DFT results

When ordered Ga0.75Al0.25N in #36 is calculated with hybrid DFT (HSE06), the magnetic moment per atom is 0.0 μB/atom. We ran hybrid DFT (HSE06) on AlIn5Cs6F18 in #164 and found that its calculated fundamental gap including spin–orbit effects is 3.92 eV. We ran DFT (r2SCAN) on the Zr3C2As2(0001) surface in #164 and found that its surface energy per unit area is 0.2 J/m2. We ran DFT (r2SCAN) on VNb2Te4 in #12 and found that its formation energy is -0.6 eV/atom. We ran rev-vdW-DF2 on Cu3As in #194 and found that its formation energy is 0.1 eV/atom. In the lab, Cu3As (phase not stated) shows a formation enthalpy of -2.8 kcal/mol (298 K). We ran DFT (r2SCAN) on Ga27AsN26 in I-4m2 and found that its calculated band-gap energy is 0.0 eV. We ran hybrid DFT (HSE06) on SrAl2Ge2O8 in P-3 and found that its formation energy is -2.6 eV/atom. We ran r2SCAN+rVV10 on the MgSnO4H2(101) surface in #6 and found that its surface energy per unit area is 1.2 J/m2. When Si7B5C7 in #8 is calculated with DFT (r2SCAN), the rigidity modulus is 180 GPa and the Young's modulus is 420 GPa. We ran DFT (r2SCAN) on V3HfNiNa3O12 in #206 and found that its bulk modulus K is 82 GPa. When Bi8La10O27 in #1 is calculated with hybrid DFT (HSE06), the calculated smallest direct gap is 2.31 eV, the calculated fundamental gap including spin–orbit effects is 2.19 eV, the crystal density is 7.10 g/cm3 and the formation energy ΔEcp relative to the most competing phases is 6 meV atom⁻¹. We ran DFT (r2SCAN) on PdSrSe in #63 and found that its calculated band-gap energy is 0.5 eV. We ran r2SCAN+U+rVV10 on the CoAg2O2(01-15) surface in #166 (no spin) and found that its surface energy per unit area is 1.4 J/m2. When CaGa2Te4 in Cccm is calculated with r2SCAN+rVV10, the calculated band-gap energy is 0.5 eV. We ran DFT (r2SCAN) on the (113) surface of Mo9Zn7Al20 in Fmmm and found that its surface energy per unit area is 2.0 J/m2. We ran DFT (r2SCAN) on the IrRhP(100) surface in #62 and found that its work function Φ is 5.0 eV.